{"compound": "(0001) surface of α-quartz SiO2 with 9.7 geminal silanols per nm², after 6.3 OH/nm² have been substituted by F", "system": "one impact of a neutral 50 eV Ar atom, incident along the normal, aimed at a point 0.1 Å from the highest Si atom, on a line that passes 1.10 Å from F 0.1 Å above the top and 1.50 Å from O 0.4 Å below the top, slab at 0 K", "method": "RPBE on r2SCAN geometries", "remark": "not checked against measurements; one trajectory, not a mean", "ΔE from the pre-impact slab and free projectile to the relaxed slab and everything that left it, at rest [eV]": 6.99}
{"compound": "Si3N4/GaN system (polar GaN orientations)", "system": "N dangling bond (backed by two Si and one Ga) (charge -1; 1.2 Å into the amorphous Si3N4 from the interface at the Ga face (0001) of GaN; nearest its centre are N at 0.0 Å, Si at 1.7 Å and Si at 1.7 Å) in a stack", "method": "PBEsol on HSE06 geometries", "remark": "atoms' shifts narrowly missed their lab check; one small model of the interface", "initial-state contribution to the defect-induced Ga 2p binding-energy shift of an atom 3.3 Å from the defect's center [eV]": -0.43, "initial-state contribution to the defect-induced N 1s binding-energy shift of an atom 3.5 Å from the defect's center [eV]": -0.49, "initial-state contribution to the defect-induced Ga 2p binding-energy shift of an atom 3.6 Å from the defect's center [eV]": -0.38}
{"compound": "oxygen vacancy in amorphous indium–aluminum–zinc oxide (In:Al:Zn atomic ratio 3:1:2)", "system": "site average", "method": "DD-PBE0 + transition-state theory with r2SCAN prefactors", "remark": "a learned potential made the glass; not checked against measurements; in r2SCAN it would probably ionise first at most sites; a larger cell would probably lower r2SCAN's barrier at most sites", "base-10 logarithm of the transition-state-theory rate (per second) for the lowest-barrier vacancy hop, q = 0, 100 °C": -8.4, "base-10 logarithm of the transition-state-theory rate (per second) for the lowest-barrier vacancy hop, q = 0, 250 °C": -2.0, "base-10 logarithm of the transition-state-theory rate (per second) for the lowest-barrier vacancy hop, q = 0, 400 °C": 1.5}
{"compound": "O vacancy with added OH near the interface of SiO2 on Si0.75Ge0.25(001) strained to Si", "system": "located in Si0.75Ge0.25, interface 1 at a distance of 0.3 Å", "method": "HISS", "remark": "one site in one model; one charge is only metastable; a lower structure may be missing; the same calculation in HSE06 missed its lab check", "defect transition level (+1/-1) above E_V of Si0.75Ge0.25 [eV]": 1.39}